Simulation summary

crystal; case; functional; remark; result
SiH adsorbed on Ru/Si-terminated CsCl-type RuSi(110); -; optB88-vdW//rev-vdW-DF2; the same calculation in rev-vdW-DF2 missed its lab check; formation energy (against SiH4(g) and H2(g)) -0.33 eV
dissociative attachment process e + CaF2 → F + CaF⁻ in the gas phase; -; B2GP-PLYP-D3(BJ)//ωB97X-D3(BJ); not checked against measurements; thermochemical threshold energy at 0 K 4.98 eV
N_O defect in a-In-Ga-Zn-O with a cation ratio of In:Ga:Zn = 2:2:1; -; HISS; "a learned potential made the glass; not checked against measurements, and a related check on crystals missed; a single hole may be bound too weakly"; standard deviation over sites of the effective correlation energy U 0.70 eV
molybdenum–lanthanum neutral-atom pair in isolation; lowest potential curve found, separated-atom asymptote set to zero; scalar-relativistic PBE0; not checked against measurements; "interaction energy (1.4 Å apart) 39.40 eV; interaction energy (1.5 Å apart) 23.05 eV; interaction energy (1.6 Å apart) 12.60 eV; interaction energy (1.8 Å apart) 2.063 eV; interaction energy (2 Å apart) -1.642 eV; interaction energy (2.2 Å apart) -2.468 eV"
an interstitial N2 molecule in amorphous In-Ga-Zn oxide (In:Ga:Zn = 4:2:3); charge 0, as an N2 molecule, with N bonded to no metal, and N bonded to no metal; r2SCAN; a learned potential made the glass; "N-N bond length 1.096 Å; highest harmonic wavenumber of the defect's atoms, with the host held 2355 cm-1; mean Bader charge of that N -0.06 e"
surface reaction BF_ads + H_ads → HF_ads + B_ads on Ru(0001); -; harmonic transition-state theory on RPBE//rev-vdW-DF2; -; "log10 of the forward rate constant in s⁻¹ (200 °C, per site at unit coverages) -12.7; log10 of the forward rate constant in s⁻¹ (300 °C, per site at unit coverages) -8.2; log10 of the forward rate constant in s⁻¹ (400 °C, per site at unit coverages) -5.0; log10 of the backward rate constant in s⁻¹ (300 °C, per site at unit coverages) 9.3"
OH-terminated α-cristobalite SiO2(101) bearing 4.9 single Si–OH groups per square nanometer; "O atom (in Cl3H2HfO3Zr; bonded to H, Hf and Zr) of the adsorbed product of the step Hf-O-H* + ZrCl4 → Hf-O-ZrCl3* + HCl (earlier: HfCl4 binds at O-H and loses Cl as HCl, then H2O replaces the grafted group's Cl with OH, releasing HCl (three times)), coverage = 0.61/nm2"; PBEsol ΔSCF on r2SCAN+rVV10 geometries; "its lab check passed, but had no case like this; the product may have lower forms"; "core-level O 1s binding energy (from the vacuum level of the adsorbate-free surface, calibrated to one measured line) 538.45 eV; core-level O 1s binding-energy shift (relative to the substrate's own line) 0.51 eV"
atomic Ti adsorbed on Si-terminated C54-TiSi2(111) precovered with 8.8 Si per nm²; 1.36 nm² cell; optB88-vdW//rev-vdW-DF2; the same calculation in rev-vdW-DF2 missed its lab check on clean surfaces; "formation energy (against Ti(s)) -0.58 eV; change in adsorption energy from the clean surface (positive if weaker) -0.36 eV"
thermal ALD of Al3Ti on Al-terminated Al3Ti(110) from TiCl4, then Al(N(CH3)2)3, then H2; doses: 10 Pa for 2 s then 100 Pa for 10 s then 100 Pa for 10 s, with 5 s purges; a mean-field microkinetic model on rev-vdW-DF2 (worse than guessing on published processes); "this model missed its lab check; saturation is unsure, as dense layers rebuild the surface; etching, with solid C favoured; that may be false, as this functional puts deposition too far uphill; the amount may depend on the film's assumed reach"; "net Al growth per cycle (400 °C) -11 atoms/nm²; net Ti growth per cycle (400 °C) -3.7 atoms/nm²"
gas-phase reaction MoCl5 + HF → MoFCl4 + HCl; -; CCSD(T)//PBE0-D3(BJ); not checked against measurements; reaction enthalpy at 298 K -1.7 kJ/mol
the reaction cyclo[CH2CH2CH2CH2CH]* → cyclo[CH2CH2CH2CHCH]* + H* on Mo(110); -; RPBE//rev-vdW-DF2; not checked against measurements; reaction energy (each species adsorbed separately) -0.53 eV
elementary step CH3F* → CH3* + F* at the Al/Co-terminated (110) surface of CoAl; -; r2SCAN+rVV10//rev-vdW-DF2; "the same calculation in rev-vdW-DF2 missed its lab check; the energy of spin polarization is rev-vdW-DF2's; the slab's lower magnetic state isn't used"; "activation barrier from the adsorbed reactant 1.01 eV; energy of the transition state relative to the gas-phase reactant 0.77 eV"
short-circuited Pt(111)/wurtzite Al0.67Sc0.33N(0001)/Pt(111) capacitor; 8 cation planes thick, ordered alloy with zigzag chains of the rarer cation, at -2% biaxial strain, fcc Pt strained to fit the film, abrupt single-domain model; r2SCAN+rVV10; not checked against measurements; "out-of-plane zero-field polarization of the structure in the film's middle (counted from the layered hexagonal structure) 120.9 μC/cm²; electric displacement field in the film's middle 122.1 μC/cm²; out-of-plane strain in the film's middle (relative to the bulk at the same in-plane lattice) 0.1 %; mean out-of-plane polar cation-anion offset in the bulk 0.57 Å"
InGaZnO4 in a low-density amorphous state at 4.75 g/cm³; "O atom (neighbours Ga at 1.87 Å (which has 4 O), Ga at 2.03 Å (4 O), In at 2.21 Å (5 O), In at 2.28 Å (5 O); 2.63 Å from the defect) at interstitial H (charge -1; as H on metal; nearest metals Ga at 1.6 Å, In at 2.6 Å, Zn at 2.7 Å, In at 3.4 Å and Ga at 3.6 Å)"; HSE06 ΔSCF on r2SCAN geometries; "not checked against measurements; a learned potential made the glass; usually not the lowest form at this charge; without the cell's charged background, about 0.2 eV higher per unit of positive charge"; core-level O 1s binding-energy shift (relative to its element's mean in the defect-free film) 0.34 eV
RuCl(CO) adsorbate on Al-terminated RuAl(100) bearing 5.6 I atoms nm⁻²; supercell area of 1.07 nm²; r2SCAN+rVV10//rev-vdW-DF2; the same calculation in rev-vdW-DF2 missed its lab check on clean surfaces; "formation energy (against Ru(s), CH4(g), H2O(g), HCl(g) and H2(g)) 1.11 eV; change in adsorption energy from the clean surface (positive if weaker) 0.58 eV"
aluminum–cesium neutral-atom pair in isolation; lowest electronic state found, head-on collision, vs. center-of-mass energy; scalar-relativistic CCSD(T); not checked against measurements; "distance of closest approach (at 1 eV) 2.438 Å; distance of closest approach (at 3 eV) 2.157 Å; distance of closest approach (at 10 eV) 1.793 Å; distance of closest approach (at 30 eV) 1.463 Å; distance of closest approach (at 100 eV) 1.097 Å; distance of closest approach (at 300 eV) 0.806 Å"